formula	symmetry	system	method	result	experiment
YIrTe₄ (yttrium iridium telluride)	Pnma, #62	(101)-oriented surface	r2SCAN+rVV10	surface energy σ 0.6 J/m^2	-
indium(II) sulfide	I4/mcm, #140	-	r2SCAN+rVV10	heat of formation -0.6 eV per atom	InS (Pnnm): formation enthalpy -133.9 kJ/mol, or -0.6939 eV/atom (298 K)
double perovskite Ca₂AlNbO₆	-	-	HSE06 hybrid DFT	net magnetic moment μ 0.0 μ_B/atom	-
Ba₂Sc₂O₅ (barium scandium oxide)	Cmcm, #63	-	a learned potential, on a structure that the potential relaxed and DFT didn't	MLIP-relaxed volume (no DFT relaxation) 16.12 Å3/atom; formation energy from a machine-learning potential on its own relaxed structure without DFT relaxation -3.488 eV per atom; MLP-predicted formation energy with respect to competing phases for a structure relaxed by the MLP only, without DFT 60 meV/atom	-
intermetallic Sc₂HfFe₅Co	R-3m, #166	-	r2SCAN meta-GGA	net magnetic moment μ 1.2 μ_B/atom	-
LiSbSe₂	Fd-3m, #227	-	r2SCAN+rVV10	calculated band-gap energy 1.3 eV	-
NbIn₃₂Sn₁₆Te₁₅ (niobium indium tin telluride)	P2, #3	-	r2SCAN+rVV10	volume 35 Å3/atom	-
Ca₆Au₅Sb (calcium gold antimonide)	Immm, #71	(013)-oriented surface	r2SCAN meta-GGA	E_vac − E_F 3.0 eV	-
KHf₂S₄ (potassium hafnium sulfide)	P2₁/m, #11	(201)-oriented surface	r2SCAN meta-GGA	E_vac − E_F 3.4 eV	-
Na₂HgGeO₄	Pmn2₁, #31	-	r2SCAN meta-GGA	volume 15 Å3/atom	-
BeV₂O₄ (beryllium vanadium oxide)	P2₁/c, #14	(111)-oriented surface	r2SCAN+U	VBM depth below vacuum 4.6 eV	-
BeMoO4	I-4	-	r2SCAN+rVV10	mass density 2.76 g/cc; formation energy with respect to competing phases 58 meV/atom; cohesive energy (E_coh) 5.89 eV per atom	-